Simulation summary

monoclinic At3CsKRb in No. 12 by PBE0 (remark: doubtful: it includes the strain energy of another functional's geometry) → energy of mixing from CsK2At3 and CsRb2At3 in the P-3m1 structure 1.744 meV/atom